NaWO3 [Pm-3m] by r2SCAN+rVV10 => work of adhesion to Mg(0001) by r2SCAN+rVV10 1.29 J/m², wetting ratio with Mg(0001) by r2SCAN+rVV10 0.908
LaTc2Ge2 [I4/mmm], partner: Mg(0001) by r2SCAN+rVV10 => work of adhesion to Mg(0001) by r2SCAN+rVV10 1.77 J/m², wetting ratio with Mg(0001) by r2SCAN+rVV10 1.246, energy of the interface with Mg(0001) by r2SCAN+rVV10 0.39 J/m²
Li4Hg3Sb [Im-3m], partner: Mg(0001), face: (1 1 0) by r2SCAN+rVV10 => work of adhesion to Mg(0001) by r2SCAN+rVV10 1.19 J/m²
CdGa4As4S [R3m] by r2SCAN+rVV10 => work of adhesion to Mg(0001) by r2SCAN+rVV10 0.98 J/m², energy of the interface with Mg(0001) by r2SCAN+rVV10 0.51 J/m², wetting ratio with Mg(0001) by r2SCAN+rVV10 0.695
rhombohedral Sb2Te3 [R-3m], partner: Mg(0001) by r2SCAN+rVV10 => work of adhesion to Mg(0001) by r2SCAN+rVV10 0.60 J/m², wetting ratio with Mg(0001) by r2SCAN+rVV10 0.421, energy of the interface with Mg(0001) by r2SCAN+rVV10 0.28 J/m²
NaNi4Zn8 [I4/mmm], partner: Mg(0001), face: (1 1 0) by r2SCAN+rVV10 => work of adhesion to Mg(0001) by r2SCAN+rVV10 1.76 J/m², wetting ratio with Mg(0001) by r2SCAN+rVV10 1.245
MAB phase Mn2AlB2 [Cmmm] by r2SCAN+rVV10 => work of adhesion to Mg(0001) by r2SCAN+rVV10 2.24 J/m², energy of the interface with Mg(0001) by r2SCAN+rVV10 0.61 J/m², wetting ratio with Mg(0001) by r2SCAN+rVV10 1.584
Zr4BN3 [Pm-3m] by r2SCAN+rVV10 => work of adhesion to Mg(0001) by r2SCAN+rVV10 1.35 J/m², wetting ratio with Mg(0001) by r2SCAN+rVV10 0.955
LiNi4Zn8 [I4/mmm] by r2SCAN+rVV10 => work of adhesion to Mg(0001) by r2SCAN+rVV10 2.22 J/m²
LiNi4Cd8 [I4/mmm] by r2SCAN+rVV10 => work of adhesion to Mg(0001) by r2SCAN+rVV10 2.35 J/m², wetting ratio with Mg(0001) by r2SCAN+rVV10 1.661